## Ti2IrGa (No. 65)
DFT (r2SCAN) results
DOS at EF with SOC: 0.65 per eV per atom